{"compound": "monoclinic C20H8N2S4", "space_group": "P21/c, No. 14", "method": "HSE06+D3", "calculated VBM–CBM gap [eV]": 2.67}
{"compound": "Pb2CdBeS4", "space_group": "P3m1", "method": "r2SCANh", "calculated VBM–CBM gap [eV]": 1.42}
{"compound": "In4GaSb4As", "space_group": "I-4m2", "method": "HSE06", "calculated VBM–CBM gap [eV]": 0.30}
{"compound": "ZrTi2GeO8", "space_group": "Cm", "system": "at 5 GPa", "method": "HSEsol", "calculated VBM–CBM gap [eV]": 4.05}
{"compound": "rhombohedral VNb2Ta2C5", "space_group": "R3m, No. 160", "method": "PBEsol", "calculated VBM–CBM gap [eV]": 0.00}
{"compound": "orthorhombic Sn3Cu2Ni2", "space_group": "Amm2, No. 38", "method": "PBEsol", "calculated VBM–CBM gap [eV]": 0.00}
{"compound": "hexagonal MoTaCN", "space_group": "P63mc, No. 186", "system": "P3m1 order with 25% unlike pairs", "method": "r2SCAN-L", "calculated VBM–CBM gap [eV]": 0.00}
{"compound": "rhombohedral Pd4MgO8", "space_group": "R-3m, No. 166", "system": "+2.4% shear strain between [11-20] and [1-100]", "method": "HSE06", "remark": "doubtful", "calculated VBM–CBM gap [eV]": 1.10}
{"compound": "monoclinic C5H8Te3", "space_group": "C2/c, No. 15", "system": "at 4 GPa", "method": "GW (G₀W₀@r2SCAN)", "calculated VBM–CBM gap [eV]": 1.37}
{"compound": "monoclinic Sn3VS6Se2", "space_group": "C2, No. 5", "method": "PBEsol", "calculated VBM–CBM gap [eV]": 0.00}
{"compound": "Sc2PSe", "space_group": "Pmmn", "method": "HSE12", "calculated VBM–CBM gap [eV]": 0.00}
{"compound": "tetragonal Zn2AgKF6", "space_group": "P4/mmm, No. 123", "method": "r2SCAN", "calculated VBM–CBM gap [eV]": 3.00}
{"compound": "trigonal Mg2SiO4", "space_group": "P-3m1, No. 164", "system": "-1.6% biaxial strain in the (0001) plane", "method": "r2SCAN", "calculated VBM–CBM gap [eV]": 5.78, "lab value": "unstrained Mg2SiO4 (forsterite, Pnma): band gap 8.4 eV (single crystal)"}
{"compound": "monoclinic In4NP2As", "space_group": "C2, No. 5", "method": "HSE06", "calculated VBM–CBM gap [eV]": 0.36}
{"compound": "trigonal SnGe2SeTe2", "space_group": "P-3m1, No. 164", "method": "r2SCAN", "remark": "doubtful: the gap is so narrow that the bands may be crossed or inverted", "calculated VBM–CBM gap [eV]": 0.05}
{"compound": "rhombohedral Al2Ga2Sc3N7", "space_group": "R3m, No. 160", "system": "-1.2% uniaxial strain along [11-20]", "method": "r2SCAN0", "calculated VBM–CBM gap [eV]": 2.79}
{"compound": "hexagonal PtBaO3", "space_group": "P63/mmc, No. 194", "method": "DD-r2SCANH", "calculated VBM–CBM gap [eV]": 4.26}
{"compound": "Ta2V4FeIr", "space_group": "Pm", "method": "r2SCAN", "calculated VBM–CBM gap [eV]": 0.00}
{"compound": "tetragonal PdTa", "space_group": "P4/nmm, No. 129", "system": "+3% biaxial strain in the (001) plane, other dimensions held", "method": "HSE06", "calculated VBM–CBM gap [eV]": 0.00}
{"compound": "rhombohedral C6H12N3OP", "space_group": "R3m, No. 160", "system": "at 8 GPa", "method": "HSE12s", "calculated VBM–CBM gap [eV]": 5.70}
{"compound": "C14H10", "space_group": "P21", "system": "at 4 GPa", "method": "r2SCAN+D3(BJ)", "calculated VBM–CBM gap [eV]": 2.64}
{"compound": "tetragonal CdAg2SiTe4", "space_group": "I-4, No. 82", "method": "HSE06", "calculated VBM–CBM gap [eV]": 1.49}
{"compound": "tetragonal ZrBa2S2Te2", "space_group": "I4/mmm, No. 139", "system": "-3% uniaxial strain along [001]", "method": "mBEEF", "calculated VBM–CBM gap [eV]": 0.43}
{"compound": "tetragonal GeSn2Zn3O6", "space_group": "P4mm, No. 99", "method": "DD-r2SCANH", "calculated VBM–CBM gap [eV]": 2.63}